Computed values

Q: What does rVV10 give for Rh$_{6}$Cu$_{3}$SnSi$_{2}$ [#71]?
A: The near-Fermi-level density of states (DOS, window half-width ≈ 0.4 eV) is 0.478 states/eV per atom.

Q: What does WC give for Ta$_{2}$NbTi$_{3}$C$_{3}$ [#156] (at the lattice parameters of Ta$_{2}$NbMo$_{3}$C$_{3}$)?
A: The theoretical bandgap energy is 0.0 eV.

Task: estimate the GGA-PBEsol result for LuMo$_{5}$ [#123].
Answer: lowest optical phonon frequency at Γ (imaginary shown as negative) 72.91 cm⁻¹

Task: estimate the r2SCAN+D3(BJ) result for PtCl3I [C2/m] (+2.4% biaxial strain in the (001) plane).
Answer: V/N 25 A^3/atom

Task: estimate the GGA-PBEsol result for CuInSn [#129].
Answer: near-Fermi-level density of states (DOS, window half-width ≈ 0.2 eV) 0.393 states/eV per atom, Voigt–Reuss–Hill shear modulus 26.11 GPa, Young's modulus E in the Hill approximation 69.77 GPa, polarization-averaged intraband plasma energy 7.314 eV, free-carrier plasma energy in the ab plane 7.441 eV and c-axis unscreened plasma energy 7.055 eV

Q: What does HSE give for ScRhAu$_{2}$ [#123] (+1.5% axial strain in the [110] direction)?
A: The theoretical bandgap energy is 0.0 eV.

Task: estimate the r²SCAN result for Cu$_{2}$ZnIn$_{2}$Se$_{4}$S [#8].
Answer: theoretical lowest direct band-gap energy E$_{dir}$ 0.206 eV

Task: estimate the r²SCAN result for Hf$_{5}$TiS$_{6}$ [#189] (+2% biaxial strain parallel to (0001)).
Answer: near-Fermi-level density of states (DOS, window half-width ≈ 0.4 eV) 0.133 states/eV per atom, elastic strain energy 11.44 meV/atom and mean in-plane normal stress in the tension-positive convention 5.318 GPa